With r²SCAN+rVV10, we obtain for one Kr atom in amorphous SiBCN with 8% H (modelled as Si28B24N54C8H10) (at one cell's bottleneck, in a ring of 4 Si, 3 B and 7 N atoms, centred 1.6 Å from the nearest atom of the undisturbed glass, closest contact Kr to B 2.17 Å, at the transition state) (remark: the glass is a bond-switching model) a Bader charge of Kr of 0.00 e, a largest displacement of an atom of the glass of 1.09 Å and a strain energy of the glass of 2.05 eV.
With ωB97M-V//ωB97X-D3(BJ), we obtain for the gas-phase dissociation nPrSH⁺ → CH3CH2CHSH + H⁺ (parent molecule: 1-propanethiol) (remark: not checked against measurements) a dissociation energy at 0 K of 8.34 eV.
With HSE06+D3(BJ)//r²SCAN+rVV10, we obtain for a 6-atom Ni cluster on monolayer MoS2 (lowest form found, unreacted with the surface) (remark: the same calculation in r2SCAN+rVV10 missed its lab check; the program warned about an electronic state) a binding energy per atom against isolated adatoms (positive if bound) of 0.12 eV.
With r²SCAN-D4/SMD//B3LYP-D4, we obtain for Si-N cleavage by F⁻(aq) + NH4⁺(aq) in Si(NH2)3-N(SiH3)2 (SiN cluster model) (associative route in 1 M pre-associated etchant with 3 extra explicit solvent waters, an alternative to the lowest-lying route located) (remark: this method missed its lab check; ωB97M-V's Si-N barriers are far below those from measured etch rates) a Gibbs energy barrier at 25 °C (largest rise from the reactants or any minimum reached first) of 81.5 kJ/mol.
Calculations on w-AlN:Y with Y at 8.33% of cation sites ((0001) film, +2% epitaxial strain, one Al44Y4N48 SQS supercell) with r²SCAN+rVV10 (remark: not checked against measurements) yield a lattice constant a of 3.230 Å and a lattice constant c of 4.947 Å.
Calculations on the hydrogen–hydrogen complex (H_i–H_i) in cuprite dicopper oxide (charge 0, C1 symmetry, local vibrational mode: the 3rd highest of 6 found about its light atoms) with HSE06 at r²SCAN's lattice (remark: the structure may be metastable in r2SCAN; the defect has a further local mode, which wasn't calculated) yield a harmonic wavenumber of 1254 cm-1.
Calculations on the loss of one H atom from adsorbed CH3CH2O to the Rh(111) surface, leaving CH3CHO* and H* with optB88-vdW//rev-vdW-DF2 (remark: not checked against measurements) yield a reaction energy (each species adsorbed separately) of -0.08 eV.
With DFT (LDA), we obtain for antipolar orthorhombic (Pbca) HfO2 with Al on 12.5% of the cation sites and compensating vacancies on 3.12% of the O sites (stress-free, one quasi-random Hf28Al4O62 cell) (remark: not checked against measurements; a more distorted form of the stress-free polar phase is lower) an energy relative to the polar Pca21 phase of -8.9 meV per formula unit.
With ωB97X-D3(BJ), we obtain for gaseous CF3COMe⁻ (doublet, anion of: 1,1,1-trifluoroacetone) a Hirshfeld spin population on the CH3 group of 0.09, a lowest Hirshfeld spin population on one C atom that bears no H of 0.10, a highest Hirshfeld spin population on one C atom that bears no H of 0.40, a Hirshfeld spin population on the O atom of 0.34, a lowest Hirshfeld spin population on one F atom of 0.01 and a highest Hirshfeld spin population on one F atom of 0.04.
Calculations on a C atom (in C6H15O3Si; bonded to 2 H, O and C; one of 3 alike) of the adsorbed product of the step O-H* + Si(OEt)4 → O-Si(OEt)3* + EtOH on OH-terminated amorphous SiO2 (4.1 OH nm⁻²) (at a coverage of 0.69/nm²) with HSE06 ΔSCF on r²SCAN+rVV10 geometries (remark: not checked against measurements; one small patch, and a learned potential made the glass; the surface is metastable, as it has a lower form; the product may have lower forms) yield a core-level C 1s binding-energy shift (relative to C bonded to 2 H, O and C in gaseous Si(OEt)4) of 0.04 eV.
Calculations on gaseous SiMe3(iBu) (name: isobutyltrimethylsilane) with ωB97M-V//ωB97X-D3(BJ) yield a C 2p share of the orbital emptied by vertical ionization of 71 %, a Si 3p share of the orbital emptied by vertical ionization of 14 %, a H 1s share of the orbital emptied by vertical ionization of 11 % and a root-mean-square radius of the orbital emptied by vertical ionization of 2.1 Å.
With HISS + transition-state theory with a kT/h prefactor, we obtain for a normally bonded O atom near the interface of amorphous Al2O3 on bixbyite In2O3(001) (5.2 Å into the amorphous Al2O3 from interface 1, total charge +1, reaction: among the atoms of O-H, a step that breaks Al-O, Al-O and O-H and forms In-O, Al-O, Al-O, Al-O and O-H) (remark: one path at one site in one model; a more direct path may be much lower; not checked against measurements) a log10 of the zero-point-corrected forward rate per second (at 125 °C) of 4.1, a log10 of the zero-point-corrected forward rate per second (at 400 °C) of 8.0, a log10 of the zero-point-corrected reverse rate per second (at 125 °C) of -5.2 and a log10 of the zero-point-corrected reverse rate per second (at 400 °C) of 2.4.